Relaxed structures from a DFT study of interstitial O near the interface of SiO2 on the polar faces of 4H-SiC

They can include metastable forms and reference structures, such as a clean host or a free molecule. Learned potentials proposed many of the starting structures, and made any amorphous part.

A periodic cell (C91H8O64Si120, charge +1, net moment 1 μB), relaxed in HSE06:
283
Lattice="11.0972 0 0 -0.4268 11.089 0 -0.8096 0.6209 25.9901" pbc="T T T"
O 1.832 5.605 0.26
C 0.627 5.149 0.411
C 4.173 4.636 0.551
C 4.921 1.637 0.651
C 6.151 6.878 0.701
C 3.242 7.706 0.662
C 8.27 9.031 0.702
C 10.846 0.112 0.764
C 7.927 1.017 0.757
C 1.886 2.408 0.754
C 9.936 3 0.779
C 7.042 3.862 0.791
C 9.084 6.042 0.771
C 0.193 8.26 0.789
C 5.32 9.85 0.79
C 2.308 10.565 0.754
Si 3.643 2.915 1.252
Si 5.807 5.126 1.32
Si 3.072 5.962 1.261
Si 7.033 10.328 1.295
Si 1.456 0.662 1.383
Si 6.578 2.161 1.375
Si 0.506 3.456 1.393
Si 8.712 4.288 1.413
Si 10.735 6.608 1.411
Si 7.82 7.344 1.367
Si 4.92 8.144 1.351
Si 1.907 8.826 1.361
Si 9.98 9.498 1.376
Si 4.028 11.052 1.367
Si 9.596 1.327 1.508
C 2.78 5.854 3.127
C 3.625 2.901 3.166
C 0.612 3.618 3.238
C 5.747 5.118 3.212
C -0.226 6.552 3.244
C 7.876 7.323 3.24
C 4.892 8.084 3.229
C 1.904 8.811 3.234
C 7.036 10.313 3.205
C 4.032 11.038 3.243
C 1.468 0.674 3.257
C 9.598 1.384 3.337
C 6.588 2.151 3.252
C 8.732 4.352 3.271
C 10.003 9.52 3.253
Si 2.35 4.124 3.812
Si 1.499 7.079 3.835
Si 6.168 0.428 3.875
Si 3.186 1.18 3.865
Si 0.206 1.889 3.925
Si 8.293 2.626 3.904
Si 5.314 3.391 3.859
Si 10.435 4.838 3.894
Si 7.446 5.598 3.875
Si 4.481 6.355 3.854
Si 9.579 7.809 3.888
Si 6.598 8.581 3.86
Si 3.61 9.313 3.876
Si 0.618 10.031 3.886
Si 8.726 10.747 3.912
C 5.314 3.384 5.749
C 2.342 4.128 5.717
C 4.46 6.347 5.737
C 1.491 7.071 5.726
C 6.595 8.567 5.745
C 6.17 0.416 5.759
C 3.185 1.175 5.758
C 0.202 1.901 5.789
C 8.297 2.631 5.774
C 10.445 4.85 5.761
C 7.448 5.598 5.753
C 9.591 7.805 5.762
C 3.609 9.305 5.761
C 0.623 10.033 5.771
C 8.727 10.753 5.782
Si 1.484 0.671 6.407
Si 9.58 1.396 6.392
Si 6.585 2.137 6.387
Si 3.613 2.895 6.389
Si 0.643 3.631 6.382
Si 8.73 4.36 6.38
Si 5.734 5.112 6.373
Si 2.762 5.845 6.38
Si -0.212 6.577 6.372
Si 7.869 7.329 6.372
Si 4.888 8.072 6.384
Si 1.908 8.798 6.388
Si 10.014 9.532 6.404
Si 7.017 10.28 6.408
Si 4.037 11.028 6.399
C 8.735 4.359 8.248
C 5.729 5.115 8.245
C -0.208 6.583 8.24
C 7.866 7.336 8.238
C 1.48 0.673 8.289
C 9.579 1.392 8.256
C 6.582 2.128 8.261
C 3.614 2.889 8.281
C 0.648 3.63 8.252
C 2.76 5.844 8.271
C 4.889 8.068 8.268
C 1.908 8.797 8.272
C 10.014 9.536 8.28
C 7.016 10.283 8.29
C 4.035 11.024 8.287
Si 6.994 3.859 8.84
Si 9.166 6.117 8.827
Si 7.876 0.921 8.922
Si 4.883 1.655 8.945
Si 1.912 2.403 8.927
Si 10.044 3.107 8.852
Si 4.035 4.611 8.92
Si 1.055 5.348 8.912
Si 6.167 6.835 8.894
Si 3.19 7.567 8.919
Si 0.2 8.302 8.903
Si 8.299 9.049 8.909
Si 5.31 9.788 8.929
Si 2.333 10.524 8.917
Si -0.662 11.268 8.911
C 10.056 3.095 10.707
C 6.985 3.849 10.684
C 9.165 6.122 10.669
C 7.88 0.925 10.825
C 1.909 2.411 10.827
C 4.039 4.611 10.82
C 1.054 5.343 10.815
C 6.168 6.833 10.783
C 3.194 7.568 10.818
C 0.195 8.295 10.787
C 8.296 9.047 10.796
C 5.31 9.786 10.826
C 2.328 10.525 10.8
C -0.667 11.276 10.796
C 4.88 1.653 10.866
Si 8.735 4.355 11.093
Si 1.473 0.677 11.409
Si 5.773 5.094 11.39
Si -0.256 6.561 11.398
Si 7.884 7.3 11.389
Si 1.898 8.8 11.419
Si 10.015 9.544 11.396
Si 7.021 10.282 11.443
Si 9.589 1.427 11.457
Si 6.606 2.166 11.454
Si 3.601 2.903 11.504
Si 0.605 3.623 11.46
Si 2.766 5.844 11.456
Si 4.902 8.062 11.467
Si 4.021 11 11.483
C 8.741 4.338 12.814
C 1.476 0.678 13.263
C 5.819 5.082 13.266
C -0.284 6.531 13.293
C 7.902 7.269 13.279
C 1.878 8.796 13.29
C 10.017 9.558 13.26
C 7.019 10.281 13.328
C 9.583 1.453 13.427
C 6.621 2.178 13.38
C 0.565 3.626 13.409
C 2.785 5.859 13.357
C 4.92 8.055 13.404
C 4.018 10.98 13.401
C 3.582 2.922 13.461
Si 10.194 4.792 13.844
Si 7.639 5.436 13.79
Si 9.597 7.814 13.842
Si 8.357 2.882 13.873
Si 4.556 6.298 13.922
Si 1.421 7.072 13.894
Si 0.618 10.046 13.882
Si 8.73 10.775 13.928
Si 6.167 0.431 13.967
Si 3.16 1.147 13.964
Si 0.225 1.873 13.994
Si 5.349 3.415 13.96
Si 2.246 4.197 14.046
Si 6.665 8.526 13.959
Si 3.555 9.215 14.033
C 8.72 4.407 15.13
H 1.259 7.142 15.341
O 4.796 6.16 15.549
O 9.542 7.943 15.47
O 0.668 10.213 15.525
O 6.049 0.448 15.581
O 2.949 1.026 15.592
O 5.513 3.629 15.589
O 6.995 8.561 15.587
O 3.321 8.938 15.648
O 8.738 10.512 15.556
O 0.425 1.655 15.652
O 1.99 4.483 15.662
Si 8.491 9.002 16.121
Si 1.525 0.541 16.219
H 8.703 4.448 16.215
Si 5.185 4.913 16.518
Si 6.208 0.753 17.145
H 10.393 1.761 17.089
Si 2.4 5.135 17.097
O 2.441 6.749 17.083
Si 3.068 8.246 17.108
O 7.439 1.781 17.314
O 3.879 4.569 17.403
O 6.269 5.274 17.654
O 8.756 8.943 17.688
O 4.879 1.463 17.758
O 4.523 8.193 17.794
O 1.211 11.487 17.821
O 10.007 1.544 17.946
O 6.061 10.41 17.86
O 2.067 9.091 18.059
O 1.516 4.604 18.345
Si 8.596 2.157 18.375
O 8.711 3.777 18.513
Si 5.573 9.071 18.632
O 8.949 6.474 18.706
Si 8.384 7.98 18.924
Si 1.47 10.313 18.936
O 6.774 8.068 19.029
Si 4.554 2.221 19.157
Si 5.875 5.037 19.248
O 2.999 2.629 19.311
O 5.492 3.483 19.424
Si 8.69 5.071 19.483
Si 1.887 3.729 19.67
H 4.821 5.93 19.721
O 0.072 10.007 19.679
O 8.155 1.457 19.768
O 4.869 9.556 19.989
O 7.217 5.237 20.134
O 0.533 3.011 20.194
O 2.51 10.653 20.153
O 4.955 1.163 20.302
O 9.038 8.581 20.259
O 9.773 4.844 20.658
Si 4.055 10.759 20.663
Si 10.072 9.681 20.814
O 2.401 4.68 20.916
Si 8.658 1.157 21.261
Si -0.523 3.582 21.286
O 9.225 10.968 21.303
O 9.534 2.444 21.726
O 0.962 6.668 21.848
O -0.296 9.008 22.102
O 7.34 0.936 22.2
Si 1.612 5.23 22.224
O 4.511 10.664 22.222
O 0.38 4.185 22.516
Si 0.086 7.623 22.805
Si 5.606 11.541 23.043
O 9.786 6.819 23.192
O 2.495 5.492 23.568
O 5.196 1.595 23.794
O 8.458 4.408 24.049
O 1.033 7.913 24.11
O 9.67 2.051 24.329
O 4.113 3.715 24.257
Si 9.189 5.847 24.32
O 5.088 6.009 24.309
O 3.867 8.146 24.272
O 6.606 8.312 24.254
O 2.32 10.098 24.325
O 6.145 10.714 24.317
O -0.026 11.307 24.336
O 2.622 1.585 24.379
O 8.692 10.389 24.353
Si 3.695 5.194 24.622
Si 4.075 2.21 24.747
Si 5.285 7.538 24.813
Si 2.383 8.551 24.772
Si 7.279 9.709 24.832
Si 1.478 11.33 24.897
Si 9.601 11.655 24.885
Si 8.653 3.098 25.036
O -0.604 5.396 25.186
O 8.298 6.748 25.332
O 7.351 2.102 25.371
H 0.995 3.02 25.65
H 6.246 4.487 25.688
H -0.64 8.874 25.684
H 4.481 10.466 25.687

A periodic cell (C91H8O64Si120, charge +1, net moment 1 μB), relaxed in HSE06:
283
Lattice="11.0972 0 0 -0.4268 11.089 0 -0.8096 0.6209 25.9901" pbc="T T T"
C 0.838 4.745 0.272
C 3.998 4.659 0.526
C 7.907 1.01 0.746
C 4.92 1.646 0.657
C 6.163 6.864 0.711
C 3.212 7.687 0.654
C 8.263 9.03 0.708
C 10.825 0.125 0.772
C 1.894 2.266 0.772
C 9.919 2.971 0.767
C 7.018 3.896 0.783
O 1.198 5.976 0.786
C 9.266 6.044 0.778
C 0.178 8.386 0.825
C 5.305 9.836 0.789
C 2.328 10.546 0.762
Si 3.6 2.885 1.253
Si 5.731 5.136 1.314
Si 2.907 5.993 1.282
Si 7.017 10.32 1.293
Si 1.453 0.596 1.401
Si 6.577 2.175 1.37
Si 0.529 3.351 1.351
Si 8.737 4.304 1.389
Si 7.869 7.32 1.352
Si 4.911 8.124 1.351
Si 1.913 8.852 1.375
Si 9.951 9.544 1.397
Si 4.031 11.054 1.373
Si 9.572 1.324 1.504
Si -0.251 6.754 1.484
C 6.586 2.16 3.247
C 3.614 2.902 3.166
C 0.614 3.622 3.204
C 5.727 5.119 3.205
C 2.773 5.868 3.156
C 7.882 7.321 3.232
C 4.886 8.084 3.229
C 7.03 10.317 3.203
C 4.032 11.044 3.248
C 1.462 0.662 3.271
C 9.589 1.391 3.334
C 8.734 4.364 3.253
C -0.212 6.592 3.29
C 1.908 8.82 3.25
C 9.991 9.534 3.273
Si 2.341 4.129 3.81
Si 6.167 0.436 3.875
Si 3.179 1.181 3.868
Si 0.202 1.895 3.917
Si 8.291 2.639 3.897
Si 5.305 3.393 3.856
Si 10.44 4.849 3.873
Si 7.44 5.598 3.861
Si 4.473 6.358 3.859
Si 1.508 7.097 3.88
Si 9.572 7.822 3.908
Si 6.598 8.58 3.85
Si 3.613 9.32 3.884
Si 0.611 10.032 3.904
Si 8.717 10.758 3.92
C 5.309 3.389 5.746
C 2.337 4.134 5.716
C 10.446 4.856 5.749
C 7.443 5.602 5.744
C 4.458 6.353 5.742
C 6.593 8.571 5.74
C 6.168 0.423 5.758
C 3.181 1.179 5.761
C 0.199 1.909 5.784
C 8.294 2.64 5.769
C 1.494 7.082 5.754
C 9.585 7.813 5.776
C 3.609 9.311 5.768
C 0.618 10.035 5.785
C 8.722 10.762 5.788
Si 1.48 0.677 6.409
Si 9.576 1.405 6.39
Si 6.583 2.144 6.384
Si 3.609 2.9 6.389
Si 0.639 3.638 6.379
Si 8.729 4.368 6.372
Si 5.732 5.116 6.371
Si 2.763 5.849 6.389
Si -0.216 6.583 6.376
Si 7.863 7.332 6.372
Si 4.888 8.077 6.386
Si 1.909 8.808 6.404
Si 10.008 9.539 6.413
Si 7.013 10.285 6.408
Si 4.036 11.035 6.401
C 0.645 3.636 8.25
C 8.733 4.365 8.243
C 5.727 5.119 8.244
C -0.212 6.587 8.243
C 7.861 7.339 8.238
C 1.477 0.679 8.29
C 9.577 1.399 8.255
C 6.58 2.134 8.259
C 3.611 2.894 8.28
C 2.759 5.848 8.277
C 4.887 8.073 8.27
C 1.907 8.804 8.283
C 10.01 9.542 8.286
C 7.013 10.287 8.29
C 4.033 11.03 8.288
Si 10.041 3.113 8.85
Si 6.993 3.865 8.838
Si 9.163 6.122 8.828
Si 7.874 0.926 8.921
Si 4.881 1.661 8.944
Si 1.909 2.41 8.927
Si 4.034 4.615 8.921
Si 1.053 5.352 8.914
Si 6.164 6.838 8.895
Si 3.189 7.573 8.922
Si 0.197 8.307 8.906
Si 8.295 9.053 8.91
Si 5.307 9.793 8.93
Si 2.33 10.532 8.921
Si -0.666 11.274 8.913
C 10.053 3.1 10.705
C 6.983 3.854 10.682
C 9.162 6.127 10.67
C 7.878 0.929 10.824
C 1.907 2.417 10.826
C 4.038 4.615 10.82
C 1.051 5.348 10.816
C 6.165 6.837 10.784
C 3.192 7.573 10.82
C 0.193 8.3 10.789
C 8.294 9.051 10.797
C 5.307 9.791 10.826
C 2.325 10.531 10.802
C -0.67 11.281 10.797
C 4.878 1.658 10.865
Si 8.732 4.36 11.093
Si 1.47 0.682 11.409
Si 5.771 5.098 11.39
Si -0.258 6.566 11.398
Si 7.882 7.304 11.39
Si 1.896 8.805 11.42
Si 10.012 9.548 11.396
Si 7.019 10.286 11.442
Si 9.586 1.432 11.457
Si 6.605 2.171 11.453
Si 3.6 2.908 11.502
Si 0.602 3.627 11.458
Si 2.764 5.849 11.454
Si 4.9 8.066 11.468
Si 4.019 11.005 11.482
C 8.739 4.342 12.813
C 1.474 0.683 13.262
C 5.817 5.085 13.265
C -0.286 6.535 13.294
C 7.9 7.272 13.28
C 1.877 8.8 13.29
C 10.015 9.562 13.261
C 7.018 10.284 13.326
C 9.581 1.457 13.426
C 6.619 2.182 13.38
C 0.562 3.63 13.406
C 2.784 5.863 13.354
C 4.918 8.06 13.403
C 4.016 10.985 13.399
C 3.581 2.926 13.458
Si 10.192 4.796 13.843
Si 7.638 5.44 13.79
Si 9.595 7.818 13.844
Si 8.355 2.886 13.873
Si 4.554 6.302 13.92
Si 1.42 7.075 13.892
Si 0.616 10.05 13.881
Si 8.728 10.779 13.928
Si 6.166 0.433 13.963
Si 3.158 1.152 13.962
Si 0.223 1.877 13.992
Si 5.347 3.419 13.959
Si 2.245 4.201 14.038
Si 6.664 8.53 13.959
Si 3.554 9.219 14.033
C 8.718 4.411 15.13
H 1.26 7.145 15.339
O 4.792 6.165 15.546
O 9.54 7.947 15.472
O 0.668 10.217 15.524
O 6.05 0.439 15.577
O 2.947 1.032 15.59
O 5.51 3.633 15.587
O 6.993 8.564 15.587
O 3.324 8.942 15.649
O 8.735 10.515 15.556
O 0.422 1.66 15.65
O 1.989 4.489 15.651
Si 8.488 9.005 16.123
Si 1.523 0.546 16.215
H 8.701 4.451 16.214
Si 5.18 4.917 16.515
Si 6.21 0.744 17.139
H 10.392 1.758 17.091
Si 2.396 5.14 17.086
O 2.436 6.753 17.081
Si 3.069 8.248 17.108
O 7.442 1.77 17.308
O 3.874 4.575 17.399
O 4.882 1.458 17.745
O 6.263 5.28 17.651
O 8.75 8.947 17.69
O 4.523 8.189 17.797
O 1.21 11.493 17.817
O 10.007 1.541 17.949
O 6.06 10.404 17.859
O 2.069 9.097 18.057
O 1.502 4.594 18.318
Si 8.593 2.149 18.372
O 8.697 3.771 18.499
Si 5.571 9.069 18.636
O 8.938 6.473 18.693
Si 8.384 7.981 18.926
Si 1.468 10.318 18.93
O 6.775 8.073 19.042
Si 4.551 2.218 19.139
Si 5.867 5.038 19.243
O 2.991 2.61 19.273
O 5.479 3.485 19.412
Si 8.68 5.068 19.466
Si 1.881 3.71 19.633
H 4.817 5.933 19.721
O 0.067 10.015 19.668
O 8.153 1.45 19.767
O 4.863 9.559 19.99
O 7.212 5.231 20.127
O 2.504 10.659 20.15
O 0.529 2.994 20.162
O 4.952 1.166 20.29
O 9.054 8.57 20.26
O 9.774 4.838 20.628
Si 4.049 10.766 20.658
Si 10.08 9.68 20.811
O 2.415 4.66 20.869
Si 8.658 1.152 21.261
Si -0.523 3.576 21.251
O 9.223 10.959 21.306
O 9.538 2.442 21.713
O 1.022 6.69 21.784
O -0.259 9.016 22.092
O 7.34 0.935 22.205
Si 1.625 5.231 22.163
O 4.498 10.678 22.217
O 0.389 4.197 22.462
Si 0.143 7.621 22.764
Si 5.606 11.529 23.046
O 9.867 6.782 23.127
O 2.497 5.486 23.513
O 5.209 1.579 23.822
O 8.563 4.415 24.074
O 1.072 7.87 24.097
O 9.665 2.022 24.315
O 4.091 3.708 24.272
Si 9.403 5.801 24.304
O 5.049 5.994 24.336
O 3.895 8.168 24.288
O 6.66 8.24 24.307
O 2.312 10.087 24.317
O 6.14 10.647 24.286
O 2.63 1.566 24.381
O 8.696 10.369 24.357
O -0.025 11.293 24.357
Si 3.645 5.185 24.608
Si 4.075 2.201 24.757
Si 5.292 7.519 24.831
Si 2.395 8.546 24.768
Si 7.291 9.681 24.838
Si 1.481 11.318 24.907
Si 9.597 11.636 24.896
Si 8.665 3.075 25.034
O -0.244 5.351 24.978
O 8.599 6.751 25.344
O 7.347 2.09 25.357
H 1.006 2.897 25.668
H 6.223 4.501 25.679
H -0.66 8.926 25.724
H 4.47 10.458 25.687

A periodic cell (C91H8O64Si120), relaxed in HSE06:
283
Lattice="11.0972 0 0 -0.4268 11.089 0 -0.8096 0.6209 25.9901" pbc="T T T"
C 7.972 1.059 0.747
C 4.936 1.663 0.651
C 6.171 6.849 0.683
C 3.17 7.614 0.657
C 8.284 9.042 0.718
C 10.862 0.121 0.791
C 1.892 2.387 0.791
C 10.024 3.061 0.819
C 7.036 3.906 0.797
C 4.02 4.672 0.756
C 0.974 5.31 0.776
C 9.197 6.077 0.819
C 0.193 8.296 0.825
C 5.315 9.821 0.788
C 2.331 10.567 0.778
Si 3.62 2.888 1.305
Si 2.718 5.891 1.325
Si 4.886 8.081 1.329
Si 7.042 10.335 1.284
Si 1.47 0.666 1.401
Si 6.602 2.19 1.362
Si 0.614 3.586 1.417
Si 8.745 4.33 1.407
Si 5.758 5.146 1.352
Si 7.862 7.326 1.352
Si 1.907 8.825 1.361
Si 9.99 9.508 1.396
Si 4.047 11.055 1.367
Si 9.641 1.373 1.519
Si -0.223 6.595 1.467
C 6.598 2.161 3.249
C 3.622 2.901 3.212
C 5.735 5.123 3.238
C 2.732 5.87 3.225
C 7.877 7.326 3.239
C 4.885 8.075 3.22
C 7.039 10.321 3.201
C 4.042 11.046 3.249
C 1.475 0.675 3.28
C 0.624 3.616 3.292
C 8.739 4.366 3.279
C -0.222 6.583 3.318
C 1.908 8.814 3.251
C 10.004 9.529 3.275
C 9.607 1.395 3.351
Si 6.595 8.579 3.841
Si 6.176 0.437 3.871
Si 3.189 1.179 3.882
Si 0.215 1.9 3.939
Si 8.303 2.641 3.902
Si 5.316 3.393 3.869
Si 2.339 4.132 3.865
Si 10.447 4.852 3.912
Si 7.446 5.605 3.877
Si 4.451 6.355 3.858
Si 1.485 7.095 3.902
Si 9.579 7.813 3.902
Si 3.613 9.314 3.871
Si 0.623 10.035 3.895
Si 8.729 10.757 3.911
C 6.593 8.571 5.741
C 6.173 0.422 5.762
C 3.188 1.173 5.777
C 0.204 1.901 5.809
C 8.3 2.638 5.78
C 5.318 3.386 5.762
C 2.346 4.128 5.763
C 10.446 4.855 5.786
C 7.448 5.603 5.762
C 4.459 6.352 5.752
C 1.489 7.087 5.781
C 9.584 7.814 5.782
C 3.612 9.308 5.766
C 0.623 10.036 5.786
C 8.726 10.759 5.788
Si 1.484 0.672 6.415
Si 9.581 1.399 6.394
Si 6.59 2.141 6.388
Si 3.618 2.894 6.402
Si 0.641 3.632 6.396
Si 8.731 4.366 6.384
Si 5.735 5.117 6.374
Si 2.764 5.852 6.399
Si -0.219 6.586 6.388
Si 7.866 7.335 6.373
Si 4.89 8.075 6.382
Si 1.91 8.809 6.404
Si 10.012 9.537 6.408
Si 7.018 10.282 6.403
Si 4.042 11.028 6.4
C 7.863 7.338 8.245
C 1.482 0.673 8.3
C 9.579 1.393 8.262
C 6.585 2.128 8.266
C 3.618 2.887 8.294
C 0.646 3.631 8.267
C 8.733 4.361 8.258
C 5.731 5.116 8.252
C 2.762 5.847 8.29
C -0.213 6.587 8.257
C 4.891 8.07 8.272
C 1.911 8.805 8.288
C 10.014 9.54 8.289
C 7.017 10.283 8.292
C 4.039 11.023 8.293
Si 6.994 3.86 8.842
Si 9.163 6.119 8.832
Si 7.878 0.92 8.922
Si 4.888 1.653 8.945
Si 1.913 2.404 8.928
Si 10.041 3.107 8.853
Si 4.038 4.611 8.921
Si 1.053 5.35 8.915
Si 6.166 6.836 8.896
Si 3.193 7.574 8.919
Si 0.201 8.306 8.908
Si 8.299 9.05 8.909
Si 5.312 9.788 8.929
Si 2.336 10.528 8.923
Si -0.662 11.27 8.914
C 10.051 3.092 10.708
C 6.984 3.848 10.689
C 9.162 6.121 10.677
C 7.88 0.923 10.829
C 1.91 2.409 10.827
C 4.043 4.609 10.82
C 1.052 5.343 10.816
C 6.167 6.832 10.789
C 3.197 7.574 10.816
C 0.196 8.297 10.794
C 8.297 9.046 10.8
C 5.312 9.785 10.83
C 2.331 10.527 10.807
C -0.667 11.275 10.802
C 4.885 1.648 10.867
Si 8.733 4.354 11.093
Si 1.474 0.676 11.407
Si 0.601 3.619 11.445
Si 5.774 5.093 11.39
Si 2.769 5.849 11.434
Si -0.256 6.561 11.396
Si 7.884 7.299 11.392
Si 1.9 8.801 11.418
Si 10.015 9.543 11.398
Si 7.023 10.28 11.443
Si 9.588 1.425 11.457
Si 6.608 2.164 11.454
Si 3.606 2.897 11.49
Si 4.903 8.062 11.466
Si 4.025 10.997 11.484
C 8.739 4.334 12.815
C 1.477 0.673 13.261
C 5.82 5.079 13.27
C 2.791 5.862 13.321
C -0.284 6.527 13.294
C 7.903 7.265 13.284
C 1.88 8.793 13.289
C 10.017 9.554 13.264
C 7.023 10.276 13.328
C 9.584 1.449 13.431
C 6.622 2.176 13.385
C 3.587 2.913 13.439
C 0.562 3.618 13.383
C 4.92 8.053 13.406
C 4.02 10.976 13.406
Si 10.198 4.786 13.837
Si 7.642 5.432 13.793
Si 9.598 7.81 13.847
Si 8.358 2.878 13.874
Si 4.552 6.294 13.912
Si 1.427 7.064 13.878
Si 0.619 10.041 13.878
Si 8.731 10.77 13.931
Si 6.173 0.425 13.963
Si 3.16 1.144 13.958
Si 0.227 1.87 13.985
Si 5.346 3.412 13.957
Si 2.255 4.191 13.969
Si 6.666 8.522 13.96
Si 3.554 9.209 14.038
C 8.726 4.402 15.13
H 1.278 7.13 15.325
O 4.761 6.156 15.543
O 9.541 7.938 15.477
O 0.67 10.206 15.521
O 6.077 0.428 15.578
O 2.947 1.026 15.588
O 0.427 1.652 15.645
O 5.481 3.626 15.589
O 2.011 4.5 15.558
O 6.992 8.554 15.59
O 8.736 10.503 15.561
O 3.317 8.922 15.655
Si 8.486 8.994 16.128
Si 1.524 0.535 16.213
H 8.713 4.443 16.215
Si 5.14 4.908 16.516
H 10.379 1.738 17.049
Si 2.349 5.124 17.003
Si 6.216 0.732 17.141
O 2.395 6.737 17.09
Si 3.053 8.227 17.113
O 7.44 1.759 17.338
O 3.819 4.577 17.388
O 4.879 1.448 17.715
O 6.223 5.265 17.652
O 8.738 8.936 17.697
O 4.506 8.169 17.807
O 1.204 11.466 17.812
O 10.007 1.529 17.915
O 6.048 10.389 17.86
O 1.337 4.435 18.052
O 2.061 9.079 18.066
Si 8.612 2.155 18.372
O 8.716 3.779 18.468
Si 5.552 9.059 18.644
O 8.915 6.475 18.716
Si 8.37 7.985 18.945
Si 1.459 10.301 18.939
Si 4.491 2.206 19.093
O 2.913 2.54 19.137
O 6.759 8.069 19.054
Si 5.838 5.029 19.247
O 5.377 3.495 19.404
Si 1.767 3.634 19.396
Si 8.674 5.054 19.466
H 4.829 5.961 19.738
O 0.054 10.003 19.665
O 8.204 1.499 19.794
O 4.845 9.565 19.99
O 0.466 2.946 20.062
O 7.197 5.169 20.116
O 2.489 10.64 20.165
O 4.897 1.178 20.261
O 9.035 8.588 20.273
O 2.323 4.765 20.419
O 9.776 4.828 20.619
Si 4.039 10.774 20.667
Si 10.081 9.681 20.831
Si -0.478 3.584 21.227
Si 8.7 1.185 21.291
O 9.242 10.976 21.315
O 1 6.755 21.593
O 9.603 2.458 21.758
Si 1.711 5.318 21.798
O -0.258 9.02 22.103
O 7.366 0.972 22.208
O 4.532 10.714 22.211
O 0.571 4.243 22.305
Si 0.222 7.616 22.72
O 2.954 5.55 22.785
Si 5.646 11.542 23.065
O 10.027 6.758 23.22
O 5.256 1.557 23.881
O 1.249 7.812 23.961
O 4.178 3.695 24.121
O 8.882 4.468 24.141
Si 3.865 5.236 24.051
O 5.289 6.023 24.109
O 3.979 8.16 24.285
O 6.735 8.269 24.303
O 6.195 10.655 24.283
O 2.665 1.559 24.378
O 9.789 2.047 24.357
O 2.364 10.055 24.377
O 8.741 10.398 24.368
O 0.025 11.262 24.361
Si 9.633 5.886 24.512
Si 4.097 2.232 24.747
Si 5.382 7.503 24.795
Si 2.467 8.489 24.782
Si 7.345 9.696 24.853
Si 1.528 11.302 24.925
Si 9.661 11.644 24.92
Si 8.823 3.132 25.084
O 2.958 5.595 25.349
O -0.066 5.701 25.349
O 7.47 2.157 25.364
O 8.582 6.77 25.379
H 1.021 3.024 25.687
H 6.246 4.532 25.693
H -0.642 8.867 25.721
H 4.481 10.455 25.685
